Simulation summary

rock-salt SnSb [Fm-3m] by r2SCAN+rVV10 → interband ε2 (0.5 eV) 0.02, interband ε2 (0.75 eV) 15, interband ε2 (1 eV) 85, interband ε2 (1.25 eV) 67, interband ε2 (1.5 eV) 36, interband ε2 (2 eV) 24